First-principles data

When ZrS2 [P42/nmc] is calculated with PBEsol, the average electron effective mass is 0.15 m₀.
We ran PBE on AlNbO4 [P-4m2] (remark: doubtful) and found that its average electron effective mass is 0.71 m₀.
When ZrGePbO6 [P2] is calculated with LAK, the average electron effective mass is 1.40 m₀.
When A-La2O3 ([0001] axis strained by +2%, remaining dimensions unchanged) is calculated with r²SCAN+D3(BJ) (remark: doubtful), the average electron effective mass is 1.37 m₀.
When Cd3BeZnSeTe4 [C222] is calculated with r2SCAN, the average electron effective mass is 0.13 m₀.
When NaLaHf2S6 [Amm2] is calculated with RPBE, the average electron effective mass is 0.40 m₀.
We ran rSCAN on a 2D slab of Bi2Sb4Te9 and found that its average electron effective mass is 0.11 m₀.
When Ba2LaTaO6 [C2/m] is calculated with TPSS (remark: doubtful), the average electron effective mass is 0.75 m₀.
When 10H-SiC [P3m1] is calculated with PBE, the average electron effective mass is 0.49 m₀. In experiments on SiC (α, P63mc), the electron mass is 0.6 m_e (averaged effective mass).
We ran WC on MgHgSeTe [P3m1] and found that its average electron effective mass is 0.05 m₀.
When MgGeO3 ilmenite is calculated with PBE, the average electron effective mass is 0.35 m₀.
When InGaZnO4 [R3m] (+0.8% biaxial strain in the (0001) plane) is calculated with r²SCAN+rVV10, the average electron effective mass is 0.22 m₀. Measurements on unstrained InGaZnO4 (amorphous) find an electron mass of 0.34 m_e.